First-principles data

| Compound | Space group | Case | Theory | Remark | Result |
|---|---|---|---|---|---|
| tetragonal K$_{2}$UO$_{4}$ | #139 | (100) biaxial strain, ε = +1% | GGA-PBEsol | - | lowest optical phonon at the zone centre (negative if imaginary) 87.85 cm⁻¹; mean electronic relative permittivity 3.820; long-wavelength refractive index (mean over directions) 1.955 |
| Na2InBiI6 | R3 | +0.5% biaxial strain in the (0001) plane | GGA-PBEsol | - | volume 40.6 Å³ per atom |
| monoclinic Sn$_{3}$Pb$_{4}$SeTe$_{6}$ | #12 | - | r²SCAN | - | calculated smallest direct gap 0.429 eV |
| monoclinic Ag$_{2}$ZnSi$_{2}$ | #12 | - | DFT-LDA | without LO-TO splitting | highest zone-center phonon 468 cm⁻¹ |